{"formula": "Os on CdZnTe2(110)", "xc": "DFT-r2SCAN", "interface energy [J/m²]": 2.32}
{"formula": "Be–AlGaAs₂(110) interface", "xc": "DFT-r2SCAN", "interface energy [J/m²]": 1.73}
{"formula": "Rh2Si on CdS(0001)", "xc": "DFT-r2SCAN", "interface energy [J/m²]": 1.25}
{"formula": "Pd₂Ge–Si(100) interface", "xc": "DFT-r2SCAN", "interface energy [J/m²]": 0.564}
{"formula": "Ir₂Si–Ge(100) interface", "xc": "DFT-r2SCAN", "interface energy [J/m²]": 0.576}
{"formula": "YSi–AlGaAs₂(001) interface", "xc": "DFT-r2SCAN", "interface energy [J/m²]": -0.813}
{"formula": "V3Ge on Ge(111)", "xc": "DFT-r2SCAN", "interface energy [J/m²]": 1.02}
{"formula": "Ru₂Si–InGaP₂(110) interface", "xc": "DFT-r2SCAN", "interface energy [J/m²]": 0.434}
{"formula": "Er₅Si₃–SiGe(100) interface", "xc": "DFT-r2SCAN", "interface energy [J/m²]": 0.258}
{"formula": "PdCoO₂–GaAs(100) interface", "xc": "DFT-r2SCAN", "interface energy [J/m²]": -1.75}
{"formula": "WSi₂–GaAs(110) interface", "xc": "DFT-r2SCAN", "interface energy [J/m²]": 1.96}
{"formula": "Ca–AlP(001) interface", "xc": "DFT-r2SCAN", "interface energy [J/m²]": -1.77}
{"formula": "Cr–Ga₂AsSb(110) interface", "xc": "DFT-r2SCAN", "interface energy [J/m²]": 1.49}
{"formula": "Ca5Si3 on SiGe(001)", "xc": "DFT-r2SCAN", "interface energy [J/m²]": 0.00135}
{"formula": "Pd₂Si–GaP(110) interface", "xc": "DFT-r2SCAN", "interface energy [J/m²]": 1.20}
{"formula": "Lu3Si5 on AlGaSb2(110)", "xc": "DFT-r2SCAN", "interface energy [J/m²]": 0.666}
{"formula": "Au on CdTe(001)", "xc": "DFT-r2SCAN", "interface energy [J/m²]": 0.688}
{"formula": "Dy–GaSb(110) interface", "xc": "DFT-r2SCAN", "interface energy [J/m²]": -2.65}
{"formula": "W–Cd₂SeTe(110) interface", "xc": "DFT-r2SCAN", "interface energy [J/m²]": 2.01}
{"formula": "In–InP(110) interface", "xc": "DFT-r2SCAN", "interface energy [J/m²]": 0.415}
{"formula": "Bi–CdZnTe₂(001) interface", "xc": "DFT-r2SCAN", "interface energy [J/m²]": 0.510}
{"formula": "Re on CdS(10-10)", "xc": "DFT-r2SCAN", "interface energy [J/m²]": 1.26}
{"formula": "TaC on InP(110)", "xc": "DFT-r2SCAN", "interface energy [J/m²]": 0.932}
{"formula": "Na on SiGe(110)", "xc": "DFT-r2SCAN", "interface energy [J/m²]": 0.270}
{"formula": "LaGe–Si(111) interface", "xc": "DFT-r2SCAN", "interface energy [J/m²]": 0.235}
{"formula": "In–SiGe(110) interface", "xc": "DFT-r2SCAN", "interface energy [J/m²]": 0.480}
{"formula": "Ag–Ga₂AsSb(001) interface", "xc": "DFT-r2SCAN", "interface energy [J/m²]": 0.675}
{"formula": "Na–Si(111) interface", "xc": "DFT-r2SCAN", "interface energy [J/m²]": 0.182}
{"formula": "Pb on InAlP2(110)", "xc": "DFT-r2SCAN", "interface energy [J/m²]": 0.611}
{"formula": "Pb–CdS(0001) interface", "xc": "DFT-r2SCAN", "interface energy [J/m²]": 0.216}
{"formula": "IrO₂–InGaP₂(001) interface", "xc": "DFT-r2SCAN", "interface energy [J/m²]": -1.36}
{"formula": "Os–CdSe(000-1) interface", "xc": "DFT-r2SCAN", "interface energy [J/m²]": 1.75}